Simulation summary

1. Ac2Ti3O9 in P4/mmm, No. 123: r²SCAN+U volume 13.1 Å³ per atom
2. Au2InSn2 in P63mc, No. 186: r²SCAN shear modulus 16 GPa, Young's modulus 45 GPa
3. La2CI2 in R-3m: HSE calculated band gap 0.95 eV
4. TlTaTe3 in P63/mmc, No. 194: r²SCAN energy of formation -0.33 eV per atom
5. NbReO2(PO4)2 in P-1: r²SCAN largest atomic moment 0.78 μB, magnetisation 0.00 T, size of the spin polarisation at Fermi level 0.0 %, lead of parallel spins over the best other order -11 meV per magnetic atom
6. Cs3ScCl6 in Fm-3m: GGA-PBE calculated least direct gap 4.09 eV
7. Cs2PbSnI6 in Fm-3m, No. 225: HSEsol energy of formation -1.05 eV per atom
8. Ba3Al8 in Immm: GGA-PBE net moment 0.00 μB per atom
9. WMoSi4 in Cccm: r²SCAN volume 13.3 Å³ per atom
10. Cs3Ni2O5 in C2/m, No. 12: r²SCAN+U net moment 0.00 μB per atom
11. BaBeAsH in P3m1, No. 156: GGA-PBE density 4.98 g/cm³, energy above competing phases -99 meV/atom, cohesive energy 3.40 eV/atom
12. LaLuO3 in R3c, No. 161: r²SCAN electronic permittivity 4.27, lowest optical vibration at Γ 111 cm⁻¹, highest vibration at Γ, with the longitudinal shift 634 cm⁻¹